First-principles data

With DFT (r2SCAN), we obtain for a substitutional arsenic impurity at the oxygen site in rhombohedral yttrium oxyfluoride a distance from the As atom to its nearest neighbour, O (charge +7) of 1.75 Å, a displacement of the As atom from the lattice site (charge +7) of 2.55 Å, a distance from the As atom to its nearest neighbour, O (charge +5) of 1.79 Å, a displacement of the As atom from the lattice site (charge +5) of 2.49 Å, a distance from the As atom to its nearest neighbour, O (charge +3) of 1.88 Å and a displacement of the As atom from the lattice site (charge +3) of 2.74 Å.